Computed values

| formula | symmetry | system | method | remark | result |
|---|---|---|---|---|---|
| zinc-blende CdTe | F-43m | As(Te)-Cl(Te) pair, charge 0, atom: Cd with 1 As at 2.54 Å and 2 Te at 2.82 Å, 2.5 Å from the defect | HSE06 ΔSCF on r2SCAN geometries | such values missed their lab check, which had only other elements | ΔBE(Cd 3d) vs. defect-free bulk 0.02 eV |
| Y at the Σ9 (221)[1-10] symmetric tilt grain boundary in bcc Mo | - | one solute atom per 0.89 nm² | RPBE | the same calculation in r2SCAN missed its lab check | lowest segregation energy, referenced to a substitutional site in bulk Mo (negative values favour segregation) -2.42 eV |
| the gas-phase reaction Rh(iPr-amd)(chd) + NH3 → Rh(NH2)(chd) + HiPr-amd | - | chd: 1,3-cyclohexadiene, iPr-amd: N,N'-diisopropylacetamidinato | PBE0-D3(BJ) | not checked against measurements | reaction entropy at 298 K and 1 bar 54 J/(mol K) |
| substitutional Ru on the W site with an adjacent H adatom in freestanding single-layer 2H-WSe2 | - | - | dielectric-dependent range-separated hybrid r2SCAN | the same atoms are lower as another defect; such values missed their lab check | donor level (1+/0) above Ev 1.05 eV; donor level (1+/0) below Ec 1.53 eV; position of the +1/0 defect transition level relative to E_vac -4.72 eV; acceptor level (0/1-) above Ev 1.85 eV; acceptor level (0/1-) below Ec 0.73 eV; position of the 0/-1 defect transition level relative to E_vac -3.92 eV |
| cubic La2O3 | - | point defect Mg(i) | HSE06 | this charge state isn't settled | r_min(Mg–O), charge state q = +2 1.94 Å |
| (Zn, Ti)-codoped w-AlN with Zn on 8.33% and Ti on 8.33% of cation sites | - | film orientation (0001), biaxial strain +3%, one Al40Zn4Ti4N48 SQS, switching path: uniform, via layered hexagonal | r2SCAN+rVV10 | this method missed its lab check; real films switch at far lower fields | ideal coercive field from the steepest point of the switching energy profile, forward 18.1 MV/cm; intrinsic coercive field for backward switching, from the steepest slope of the energy path 17.5 MV/cm |
| Si(111) with singly terminated top-layer atoms (2.6 per nm² carrying F instead of Cl, any others keeping Cl) | - | recoil ejection of SiF from the surface, 7.731 eV center-of-mass recoil of SiF along the outward normal, with its Si atom 2.06 Å below the highest atom and 3 Si-Si bonds to the substrate, cell area 1.15 nm², T = 0 K, one trajectory | r2SCAN molecular dynamics | - | maximum atomic displacement in the slab as the SiF clears the surface 0.29 Å |
| amorphous In-Zn oxide (In:Zn = 5:1) | - | O atom (bonded to 4 In; 3.71 Å from the defect) at an O vacancy (charge 0; the missing O was bonded to 2 In and 1 Zn; nearest metals In at 1.2 Å, In at 2.1 Å, Zn at 2.2 Å, Zn at 3.1 Å and In at 3.4 Å) | r²SCAN | not checked against measurements; a learned potential made the glass; with the core hole its sign may differ | O 1s binding energy shift without final-state effects, relative to the O average in the defect-free film -0.25 eV; initial-state O 1s core-level binding energy shift relative to the same atom in the defect-free structure 0.09 eV |